DFT results

formula & system & theory & remark & result \\
\hline
aqueous [RuO(HO2)(O2)(OH)(H2O)2] & octahedral, triplet, ligand bound by 2 O, protonated at O; ligand, in any protonation state: peroxide & B3LYP-D4/C-PCM with 12 explicit outer waters & a ligand is largely a radical, so the oxidation state is only formal & average distance between Ru and the ligand's coordinating O 1.979 angstrom; average Ru=O bond length 1.694 angstrom; mean Ru–OH bond distance 1.921 angstrom; average ruthenium–water bond length 2.199 angstrom; H-bond count with outer waters (solute as donor) 4; number of solute–outer water hydrogen bonds with the solute as acceptor 4 \\
aqueous [Ru(HO2)(H2O)5]²⁺ & octahedral, doublet, ligand bound by 1 O, protonated at O; ligand, in any protonation state: peroxide & B3LYP-D4/C-PCM with 12 explicit outer waters & - & average distance between Ru and the ligand's coordinating O 1.926 angstrom; average ruthenium–water bond length 2.087 angstrom; H-bond count with outer waters (solute as donor) 10; number of solute–outer water hydrogen bonds with the solute as acceptor 4 \\
[RuO(HO$_{2}$)$_{2}$(O$_{2}$)(H$_{2}$O)] in aqueous solution & trigonal bipyramidal, triplet, ligand bound by 3 O, protonated at O ×2; ligand, in any protonation state: peroxide & B3LYP-D4/C-PCM with 12 explicit outer waters & a ligand is largely a radical, so the oxidation state is only formal; a structure keeps a stray imaginary mode & average distance between Ru and the ligand's coordinating O 1.927 angstrom; average Ru=O bond length 1.694 angstrom; average ruthenium–water bond length 2.127 angstrom; H-bond count with outer waters (solute as donor) 3; number of solute–outer water hydrogen bonds with the solute as acceptor 2 \\
aqueous [Ru(HO2)(H2O)5]³⁺ & octahedral, triplet, ligand bound by 1 O, protonated at O; ligand, in any protonation state: peroxide & B3LYP-D4/C-PCM with 12 explicit outer waters & a ligand is largely a radical, so the oxidation state is only formal & average distance between Ru and the ligand's coordinating O 1.909 angstrom; average ruthenium–water bond length 2.038 angstrom; H-bond count with outer waters (solute as donor) 11; number of solute–outer water hydrogen bonds with the solute as acceptor 1 \\